the dissociation of adsorbed MoCl₅ into adsorbed MoCl₄ and Cl on H-covered, Si-terminated tetragonal MoSi₂(112) (7.3 H nm⁻²) (in-plane cell area 1.24 nm²) was studied in harmonic transition-state theory on RPBE//rev-vdW-DF2 (remark: the surface itself rearranges; the layer rearranges into a higher form than its reference, and a lower one may exist; may be too fast, as any rise to the separated fragments isn't counted), where its log10(reaction probability per collision from the gas) at 300 °C, site blocking by the layer ignored equals -5.2.
the gas-phase dissociation CoCp(OH2)⁻ (rearranged) → Co(OH2)⁻ (as loosely held pieces) + Cp was studied in ωB97M-V//ωB97X-D3(BJ) (remark: not checked against measurements), where its fragmentation energy at 0 K equals 3.84 eV.
A surface Al atom (bonded to 3 N, and to S of the adsorbate; 0.1 Å below the adsorbate-free surface's top heavy atom) beside intact adsorbed EtSH on clean AlN(10-10) (coverage = 1.08/nm2) was studied in r²SCAN ΔSCF on r²SCAN+rVV10 geometries (remark: its lab check passed, but had no case like this; its calibration, in a metal, may not carry over; at best metastable, as a reacted form is lower), where its Al 2p3/2 XPS binding energy referred to the vacuum level of the surface before adsorption and calibrated to a single measured peak equals 77.94 eV.
A C atom (bonded to H and 2 C; the 3rd highest in binding energy of 3 such; one of 2 alike) of gaseous ethylbenzene (PhEt) (isolated molecular species) was studied in r²SCAN on r²SCAN+rVV10 geometries, where its Bader charge on C in the ground state equals 0.00 e and its Bader charge on C in the core-hole state, including the charge of the hole equals -1.23 e.
Within transition-state theory on optB88-vdW//r²SCAN+rVV10, the reaction Hf(MeCp)2Me(OMe) → C14H19HfO* + H* (by C-H scission; Hf(MeCp)2Me(OMe) = methoxo(methyl)bis(methylcyclopentadienyl)hafnium) at a full inhibitor layer of aniline (bound by aniline → C6H6N* + ½ H2; 1.9 per nm²), less one molecule per cell, on clean (0001) surface of ruthenium (10 Pa gas pressure, 1.57 nm² cell) (remark: not checked against measurements; an unconfirmed saddle; other bonds change too; with estimated vibrations) is found to have an Arrhenius activation energy of the surface reaction starting from the adsorbed state at 250 °C of 0.31 eV, a log10[k(250 °C)/s⁻¹] for the adsorbed precursor state reacting of 10.2, a log10 of the back-reaction rate constant in s⁻¹ at 250 °C of 4.7 and a log10 of the reactive uptake coefficient at 250 °C of 0.0.
Within DFT (r2SCAN), an interstitial nickel atom (Niᵢ) in diamond-cubic germanium (global-minimum configuration found for each charge state) is found to have a relaxation volume in charge state 0 of 7.6 Å³, a slope of the defect formation energy versus biaxial strain in the (001) plane (tensile positive) for charge state 0 of -44 meV/%, a lowest slope of formation energy vs. tensile strain among defect orientations, uniaxial stress along [110], charge 0 of -32 meV/% and a dE_f/dε for uniaxial stress ∥ [110] (ε > 0 in tension, q = 0, max. over orientations) of -12 meV/%.
Within LC-ωPBE-D3(BJ)/SMD//B3LYP-D4, the splitting of the silicon model compound Si(SiH₃)₂(OH)-SiH₃ at the Si-Si bond by the F⁻ anion in water (associative attack at 1 molar etchant, with 3 more water molecules included explicitly) (remark: this method missed its lab check; the change with temperature is unreliable) is found to have a log10 of the per-bond transition state theory rate in s⁻¹ at 80 °C in 1 M etchant of -2.4.
the surface reaction MoO(OH)I₂_ads → MoOI₂_ads + OH_ads over Mo(110) was studied in RPBE//rev-vdW-DF2 (remark: further bonds break past the saddle), where its forward barrier Ea,fwd, referenced to the adsorbed reactant equals 0.37 eV.
A Zn atom (bonded to 4 O; 3.27 Å from the defect) at an O vacancy (charge +2; the missing O was bonded to 1 Ga and 2 Zn; nearest metals Ga at 2.0 Å, Ga at 3.0 Å, Zn at 3.0 Å, Zn at 3.0 Å and Ga at 3.1 Å) in amorphous InGaZnO4 (cooled at 270 K/ps) was studied in DFT (r2SCAN) (remark: not checked against measurements; a learned potential made the glass; includes a lasting rearrangement of the glass; without the cell's charged background, about 0.2 eV higher per unit of positive charge; with the core hole its sign may differ), where its initial-state contribution to the Zn 1s binding energy shift from the average over Zn atoms in the defect-free film equals 0.01 eV and its initial-state chemical shift of the Zn 1s XPS binding energy from the same atom's defect-free value equals -0.06 eV.
antipolar orthorhombic (Pbca) ZrO₂ doped with 6.25 cat.% B, charge-compensated by oxygen vacancies on 1.56% of the O sites (zero pressure, one Zr₃₀B₂O₆₃ SQS) was studied in r²SCAN+rVV10 (remark: not checked against measurements), where its pseudocubic short-axis length equals 5.063 Å, its median of the three pseudocubic lattice parameters equals 5.068 Å and its pseudocubic long-axis length equals 5.242 Å.
Within rev-vdW-DF2, an adatom of Cl on free-standing monolayer SnS (puckered) (remark: its spin or shape changed in this method; such values missed their lab check) is found to have an ε(-1/+1) − Ev of 0.44 eV, an Ec − ε(-1/+1) of 1.06 eV and a position of the +1/-1 defect transition level relative to E_vac of -4.35 eV.
The reaction [C5H9O2]* + Ru(tmm)(CO)3 → [C5H9O2]Ru(tmm)(CO)2* + CO (Ru(tmm)(CO)3 = tricarbonyl(trimethylenemethane)ruthenium) at a full inhibitor layer of pivalic acid (bound by tBuCOOH + NH2* → C5H9O2* + NH3; 3.4 per nm²), less one molecule per cell, on amorphous Si₃N₄ with 4.3×10¹⁴ cm⁻² NH₂ and 4.3×10¹⁴ cm⁻² NH (10 Pa gas pressure, 1.16 nm² cell) was studied in transition-state theory on HSE06-D3(BJ)//r²SCAN+rVV10 (remark: not checked against measurements; its edge-sharing tetrahedra may be unusually reactive; one patch of a glass that a learned potential made; the slab has a lower form; with estimated vibrations), where its lg(r_net / s⁻¹) per site, competing pathways excluded, T = 150 °C equals -15.0, its lg(r_net / s⁻¹) per site, competing pathways excluded, T = 250 °C equals -12.2 and its lg(r_net / s⁻¹) per site, competing pathways excluded, T = 350 °C equals -10.2.
Within r²SCAN + dilute-defect thermodynamics with r²SCAN vibrations, Si on Co's site paired with interstitial Co in CoSi2 (Fm-3m) (lowest such form found) (remark: not checked against measurements; the vibrations may not be converged with the k-points) is found to have a lg cd at thermal equilibrium, 400 °C, stoichiometric material, cd per lattice site of -12.4, a log10 of the equilibrium defect concentration per lattice site at 400 °C with 0.2 at.% excess Co of -14.4 and a log10 of the equilibrium defect concentration per lattice site at 400 °C with 0.2 at.% excess Si of -11.1.
An interstitial carbon atom (Cᵢ) in tetragonal Al₃Ta (tantalum trialuminide) (I4/mmm, #139) (D0_22 structure) was studied in r²SCAN + defect scattering theory (remark: not checked against measurements; only the initial slope, as a whole at.% may add far less; may not be converged with the cell's size; spin-orbit coupling would change it), where its isotropic average of the dilute-limit defect resistivity per at.% equals 85.0 μΩ cm per at.%, its specific residual resistivity along the a axis (dilute limit) equals 89.8 μΩ cm per at.% and its Δρ0,c per at.% in the dilute limit equals 75.2 μΩ cm per at.%.
In experiments on Si (Fd-3m), the defect level above the valence band is 0.24 eV (for Ta, double donor, interstitial), the defect level above the valence band is 0.19 eV (for Ta, double donor, probably interstitial), the defect level below the conduction band is 0.58 eV (for Ta, donor, interstitial) and the defect level below the conduction band is 0.58 eV (for Ta, donor, probably interstitial). Within DD-RSH-CAM, an interstitial tantalum atom (Taᵢ) in silicon-I (remark: a lower state may be missing; spin-orbit coupling matters here, and is left out; less sure for a partly filled d or f shell; a charge may not be stable; this method missed its lab check) is found to have an ε(+1/+2) − Ev of 0.29 eV, an Ec − ε(+1/+2) of 0.79 eV, an ε(0/+1) − Ev of 0.50 eV and an Ec − ε(0/+1) of 0.58 eV.
BCl3 adsorbed on dried amorphous SiO₂ with 1.4 × 10¹⁴ free OH/cm² and strained, exposed surface Si (A = 1.45 nm² per cell) was studied in HSE06-D3(BJ)//r²SCAN+rVV10 (remark: not checked against measurements; one patch of a glass that a learned potential made; the slab has a lower form), where its non-dissociative adsorption energy (negative if bound) equals -0.66 eV.